At the GGA-PBEsol level, MnTl2GeCl6 in R-3, no. 148 (remark: not the ground state) shows a total magnetic moment per atom of 0.50 Bohr magnetons per atom.

At the HISS level, a (110)-oriented Co5NbSc4 surface in P4/mmm, no. 123 (8.7 Å film) shows a theoretical bandgap energy of 0.00 eV.

According to LDA, a neutral Hg_Cd center in HgCd2S2Se in I-4m2, no. 119 (30-atom cell, from the pure elements) (remark: doubtful: it includes the strain energy of another functional's geometry) has a ΔE_f of 0.77 eV.

According to GGA-PBEsol, a neutral Ni_Pt center in Ni4PtFe3 in Pmmm, no. 47 (32-atom cell) has a density of electronic states g(E) within roughly 0.4 eV on either side of the Fermi level of 0.941 states/eV per atom, a spin polarization around the Fermi energy of -49.71 %, a total spin moment m_s of the cell of 44.67 Bohr magnetons and a max. atomic spin moment m_s of 2.909 Bohr magnetons.